DFT results

- Mg2SiO4 (space group Fd-3m), Ir substituting for Mg, 1 in 8: DD-r2SCANH calculated energy gap between occupied and unoccupied states 3.452 eV, total spin magnetic moment of the cell 1 μB, maximum local spin moment 0.710 μB
- TiS3 (space group P21/m, No. 11), I atom occupying a S lattice site (site 1 of 3), I doping level: 16.7%: HSE06+D3(BJ) calculated energy gap between occupied and unoccupied states 0.000 eV
- Si5Ge4Sn (space group C2), Sb substituting for Sn, 16.7% Sb: HSE06 hybrid DFT calculated energy gap between occupied and unoccupied states 0.000 eV
- CaMoSiO5 (space group C2/c), neutral O vacancy (site 3 of 3), 32-atom cell: HSE06 hybrid DFT calculated energy gap between occupied and unoccupied states 1.078 eV, maximum local spin moment 1.211 μB
- W3MoS2Te6 (space group Pmm2, No. 25), neutral S vacancy, 24-atom supercell: DFT-LDA calculated energy gap between occupied and unoccupied states 0.000 eV
- rhombohedral Sb2Te3, Si atom occupying a Te lattice site (3-fold site), Si doping level: 16.7%: r2SCAN meta-GGA calculated energy gap between occupied and unoccupied states 0.000 eV
- ilmenite-type ZnGeO3, Cu atom occupying a Zn lattice site, substitution level 1/8: HSE06 hybrid DFT calculated energy gap between occupied and unoccupied states 3.203 eV, total spin magnetic moment of the cell 1 μB, maximum local spin moment 0.808 μB
- In2GaAl3N6 (space group Pm, No. 6), neutral In vacancy (site 2 of 2), 24-atom supercell: B3PW91 calculated energy gap between occupied and unoccupied states 1.175 eV, total spin magnetic moment of the cell 3 μB, maximum local spin moment 0.576 μB
- In2Ga3PSb4 (space group Cm), neutral Sb vacancy (next to 3 Ga and 1 In), 30-atom cell: HSE06 hybrid DFT calculated energy gap between occupied and unoccupied states 0.000 eV, maximum local spin moment 0.080 μB
- Cd4Zn4SSe7 (space group Pm, No. 6), Tl atom occupying a Cd lattice site (site 4 of 4), substitution level 1/8: DFT-LDA calculated energy gap between occupied and unoccupied states 0.000 eV
- In3AlN4 (space group P3m1, No. 156), Sn atom occupying an Al lattice site (site 2 of 2), Sn doping level: 25%: HSE06 hybrid DFT calculated energy gap between occupied and unoccupied states 0.000 eV
- CsKCd2Sb2 (space group P-3m1, No. 164), Ag atom occupying a Cd lattice site, substitution level 1/8: AM05 calculated energy gap between occupied and unoccupied states 0.000 eV
- Ca2AlGeAs (space group P-1): vdW-DF3-opt1 (remark: doubtful: the k-points may have missed a band edge, or a crossing of bands) calculated energy gap between occupied and unoccupied states 0.017 eV
- Hg2ZnSTe2 (space group Cm, No. 8), As atom occupying a Te lattice site (site 2 of 4), As doping level: 12.5%: HSE06 hybrid DFT calculated energy gap between occupied and unoccupied states 0.000 eV
- MgVO3 (space group Cmcm, No. 63), Sb atom occupying a Mg lattice site, substitution level 1/6: GGA-PBEsol calculated energy gap between occupied and unoccupied states 0.117 eV
- Pb5CdSe3Te3 (space group P3m1, No. 156), Sb atom occupying a Te lattice site (site 3 of 3), substitution level 1/12: HSE06 hybrid DFT calculated energy gap between occupied and unoccupied states 0.000 eV
- FeAg2CuO4 (space group P2/m), neutral Cu vacancy, 32-atom cell: r2SCAN meta-GGA calculated energy gap between occupied and unoccupied states 0.000 eV
- WMoSSe2Te (space group P3m1, No. 156): HSE06+D3(BJ) calculated energy gap between occupied and unoccupied states 0.000 eV
- UIrGa5 (space group P4/mmm): HSE06 hybrid DFT calculated energy gap between occupied and unoccupied states 0.000 eV
- Sn4Si4CGe7 (space group P1, No. 1), Ga atom occupying a Si lattice site (site 4 of 4), substitution level 1/8: BEEF-vdW calculated energy gap between occupied and unoccupied states 0.000 eV
- GaTaO4 (space group Pnc2, No. 30), neutral antisite Ga on the Ta sublattice, 24-atom supercell: DD-RSH-CAM calculated energy gap between occupied and unoccupied states 4.115 eV, total spin magnetic moment of the cell 2 μB, maximum local spin moment 0.870 μB
- MnCr2GeS6 (space group R3, No. 146): HSE06 hybrid DFT calculated energy gap between occupied and unoccupied states 1.043 eV, maximum local spin moment 4.455 μB
- CdZn3S2Te2 (space group Cm), neutral Cd interstitial, 32-atom cell: GGA-PBEsol calculated energy gap between occupied and unoccupied states 0.000 eV
- MgMoN2 (space group P63/mmc), Sr substituting for Mo, 1 in 8: HSE06 hybrid DFT calculated energy gap between occupied and unoccupied states 0.000 eV
- BaV3O8 (space group P21/m, No. 11), Sr atom occupying a Ba lattice site, substitution level 1/4: HSE06 hybrid DFT calculated energy gap between occupied and unoccupied states 2.783 eV, total spin magnetic moment of the cell 4 μB, maximum local spin moment 0.766 μB
- LuScO2 (space group R-3m, No. 166): r2SCAN meta-GGA (remark: doubtful: the k-points may have missed a band edge, or a crossing of bands) calculated energy gap between occupied and unoccupied states 0.105 eV
- In4Ga4P3As5 (space group P3m1, No. 156): DFT-LDA calculated energy gap between occupied and unoccupied states 0.000 eV
- In7As3Sb4 (space group Cm, No. 8), neutral In vacancy (site 4 of 7), 42-atom supercell: HSE06 hybrid DFT (remark: doubtful: the moment doesn't fit the electron count, so bands are partly filled on this k-mesh) calculated energy gap between occupied and unoccupied states 0.000 eV, total spin magnetic moment of the cell 0.502 μB, maximum local spin moment 0.086 μB
- LaSbP2 (space group Cm, No. 8), Ba atom occupying a La lattice site, Ba doping level: 11.1%: HSE06 hybrid DFT calculated energy gap between occupied and unoccupied states 0.000 eV
- CdHgZn2Se4 (space group P1, No. 1), In atom occupying a Zn lattice site (site 2 of 2), substitution level 1/8: optPBE-vdW calculated energy gap between occupied and unoccupied states 0.000 eV
- hexagonal YInO3 (space group P63cm, No. 185), Pb atom occupying an Y lattice site (site 2 of 2), substitution level 1/6: HSE06 hybrid DFT calculated energy gap between occupied and unoccupied states 0.795 eV, total spin magnetic moment of the cell 0.999 μB, maximum local spin moment 0.282 μB
- InGa2AlP4 (space group P3m1, No. 156), neutral antisite P on the Al sublattice, 32-atom supercell: r2SCAN meta-GGA calculated energy gap between occupied and unoccupied states 0.000 eV